Ba4Au2Sc2HfO8 in I4/mmm, no. 139 was studied in r2SCAN, of the electrons alone, at long wavelengths, where its optical anisotropy Δn equals 0.134 and its n equals 2.386.
scheelite-type LaAsO4 was studied in HSE06, of the electrons alone, at long wavelengths, where its optical anisotropy Δn equals 0.019 and its n equals 1.879.
Within r2SCAN, of the electrons alone, at long wavelengths, La3InO6 in P2_1/c, no. 14 is found to have an optical anisotropy Δn of 0.070 and a n of 2.096.
Within r2SCAN, of the electrons alone, at long wavelengths, ScAlO3 perovskite is found to have an optical anisotropy Δn of 0.058 and a n of 2.028.
Bi2Al4O9 in Pbam, no. 55 was studied in r2SCAN, of the electrons alone, at long wavelengths, where its optical anisotropy Δn equals 0.082 and its n equals 1.988.
Ca2Ta2O7 in Fd-3m, no. 227 was studied in r2SCAN, of the electrons alone, at long wavelengths, where its optical anisotropy Δn equals 0.000 and its n equals 2.117.
Ba2SrIrO6 in C2/m, no. 12 was studied in HSE06, on the structure from r2SCAN, of the electrons alone, at long wavelengths, where its optical anisotropy Δn equals 0.026 and its n equals 2.174.
Within HSE06, of the electrons alone, at long wavelengths, MgAl2O4 spinel is found to have an optical anisotropy Δn of 0.000 and a n of 1.693. Experimentally, MgAl2O4 (Fd-3m) has a refractive index of 1.719 (spinel, at 589 nm, natural mineral).
Gd2MgHfO6 in Ibca, no. 73 was studied in HSE06, on the structure from r2SCAN, of the electrons alone, at long wavelengths, where its optical anisotropy Δn equals 0.034 and its n equals 1.910.
perovskite YGaO3 was studied in r2SCAN, of the electrons alone, at long wavelengths, where its optical anisotropy Δn equals 0.031 and its n equals 2.049.
Within r2SCAN, of the electrons alone, at long wavelengths, monoclinic LaTaO4 is found to have an optical anisotropy Δn of 0.050 and a n of 2.173.
Within r2SCAN, of the electrons alone, at long wavelengths, Ca2ErTaO6 in R3, no. 146 is found to have an optical anisotropy Δn of 0.032 and a n of 1.987.